Simulation summary

| crystal | symmetry | system | method | result |
|---|---|---|---|---|
| LuYO3 | P3m1 | -3% isotropic strain within the (0001) plane | CHGNet 0.3.0 (machine-learned potential) | energy relative to the unstrained cell 19.36 meV/atom; mean in-plane stress, positive in tension -8.101 GPa |
| Sc3Ga5BAl3N12 | P31m | -2% isotropic strain within the (10-10) plane | PBE0 | calculated band gap 4.21 eV |